DFT results

BST50 (BaSrTi$_{2}$O$_{6}$) in P4/mmm
functional: PBE
electron band mass: 0.59 m_0